DFT results

With HSEsol, we obtain for triclinic Cd₈Hg₃GeS₁₂ in P1 an average volume per atom of 24.9 Å³/atom.
With PBE0, we obtain for monoclinic Ta₃CoLu₁₂O₂₈ in C2 (remark: the magnetic order is undecided) a maximum local moment m_max of 0.79 μB and a spontaneous magnetization of 0.04 T.
Calculations on tetragonal Fe₄PrB₄ in P4₂/n with r²SCAN (remark: 4f moments left out) yield a net magnetic moment μ of 0.00 μB per atom.
Calculations on ScHf in Pmma with r²SCAN yield a modulus of elasticity in shear of 48 GPa and a Young's modulus of elasticity of 120 GPa.